HfNF in P21/c; r2SCAN, from the elastic constants; longitudinal sound velocity vl (polycrystalline average) 5.02 km s⁻¹; transverse elastic wave velocity vt of the polycrystalline material 2.55 km s⁻¹; elastic Debye temperature 353 K
magnesium mercury oxide (MgHgO2) in #166; r2SCAN, from the elastic constants; longitudinal sound velocity vl (polycrystalline average) 4.28 km s⁻¹; transverse elastic wave velocity vt of the polycrystalline material 1.92 km s⁻¹; elastic Debye temperature 212 K
barium copper oxide (Ba2Cu3O5) in #65; r2SCAN+U, from the elastic constants; longitudinal sound velocity vl (polycrystalline average) 5.32 km s⁻¹; transverse elastic wave velocity vt of the polycrystalline material 2.87 km s⁻¹; elastic Debye temperature 376 K
HgIn2S4 thiospinel; r2SCAN, from the elastic constants; longitudinal sound velocity vl (polycrystalline average) 4.27 km s⁻¹; transverse elastic wave velocity vt of the polycrystalline material 2.01 km s⁻¹; elastic Debye temperature 231 K